First-principles data

Crystal, System, Functional, Remark, Result
HCl on the Co/Si-terminated (100) surface of CoSi, -, rev-vdW-DF2, -, minimum bond length from adsorbed-species chlorine to surface cobalt 2.37 Å; Cl–H bond length in the adsorbate 1.30 Å
Co(0001) with adsorbed GaCl3 and no other surface species or termination layer, "molecular adsorption, coverage 1.19 nm⁻²", r²SCAN+rVV10, "at best metastable, as a reacted form is lower in r2SCAN+rVV10", "min. d(Cl–Co), adsorbate Cl to surface Co 2.54 Å; min. d(Ga–Co), adsorbate Ga to surface Co 2.25 Å; largest Ga-Cl bond length change, adsorbed minus free molecule 0.171 Å"